Computed values

tetragonal lanthanum aluminum sulfide La₅AlS₄ in I4/m; r2SCAN+rVV10; absorptive part of the interband relative permittivity at 3 eV 4.4; absorptive part of the interband relative permittivity at 5 eV 4.5